{"formula": "FeRhPd", "sg": "P4/nmm, No. 129", "xc": "GGA-PBEsol", "elastic constant C13 [GPa]": 162.0, "elastic constant C33 [GPa]": 293.5, "elastic constant C44 [GPa]": 125.6, "largest spin moment on one atom [μB]": 2.794, "Poisson's ratio (Hill average)": 0.297, "longitudinal speed of sound in a polycrystal [km/s]": 5.547}
{"formula": "TiPtNiZn", "sg": "I-4m2", "case": "Nb substituting for Ti, 1 in 8", "xc": "r²SCAN", "substitution energy [eV]": 1.19}
{"formula": "IrCo2Ni2Al5 (110)", "sg": "P4mm, No. 99", "case": "thickness t = 4.1 Å", "xc": "HSE06", "spin polarisation near the Fermi level [%]": -10.02, "largest spin moment on one atom [μB]": 1.825}
{"formula": "CoAsO4", "sg": "Imma, No. 74", "xc": "LDA", "calculated smallest direct gap [eV]": 1.155}
{"formula": "Ta4Ru3Al (110)", "sg": "P4/mmm, No. 123", "case": "thickness t = 8.5 Å", "xc": "r²SCAN+D3(BJ)-ATM", "remark": "doubtful", "density of states within about 0.2 eV of the Fermi level [states/eV per atom]": 0.493}
{"formula": "MgNbPd6", "sg": "P4/mmm, No. 123", "case": "Mg_Nb^0 center, 32-atom supercell", "xc": "r²SCAN", "density of states within about 0.4 eV of the Fermi level [states/eV per atom]": 0.653}
{"formula": "BaCaAg2SeTeF2", "sg": "Imm2, No. 44", "xc": "HSE06", "calculated band gap [eV]": 1.82}
{"formula": "pyrochlore La2Sn2O7", "case": "Nd_La center, on 1 of 8 sublattice sites", "xc": "GGA-PBEsol", "lattice constant a [Å]": 10.68, "mean distance from the doped site to its 8 nearest neighbours [Å]": 2.500, "change in volume per atom [%]": -0.513}
{"formula": "AuCu5Sn6 (11-20)", "sg": "R-3, No. 148", "case": "thickness t = 7.2 Å", "xc": "GGA-PBEsol", "work function [eV]": 4.28}
{"formula": "Ti2NbCo (110)", "sg": "P4/mmm, No. 123", "case": "thickness t = 6.4 Å", "xc": "GGA-PBEsol", "density of states within about 0.2 eV of the Fermi level [states/eV per atom]": 1.402}
{"formula": "SnSi6", "sg": "Cm, No. 8", "case": "V_Sn^0 center (site 1 of 2), 42-atom supercell", "xc": "GGA-PBEsol", "remark": "doubtful", "net spin moment of the cell [μB]": 0.191, "largest spin moment on one atom [μB]": 0.012}
{"formula": "KHTeOF4", "sg": "P2_1, No. 4", "case": "V_F^0 center (site 3 of 4), 32-atom supercell", "xc": "GGA-PBEsol", "remark": "doubtful: two programs disagree under PBEsol", "largest spin moment on one atom [μB]": 0.161}